Q: What does DFT (r2SCAN) give for an N dangling bond (backed by two Si) with added H near the interface of Si3N4 on the polar faces of GaN (3.4 Å into the amorphous Si3N4 from interface 2, the N face, (000-1), of GaN against Si3N4) (remark: one site in one model; this method missed its lab check)?
A: The N-H bond length (charge state 0) is 1.029 Å, the harmonic N-H stretch wavenumber (charge state 0) is 3163 cm-1, the anharmonic N-H stretch wavenumber (charge state 0) is 2902 cm-1, the harmonic N-D stretch wavenumber (charge state 0) is 2311 cm-1 and the anharmonic N-D stretch wavenumber (charge state 0) is 2173 cm-1.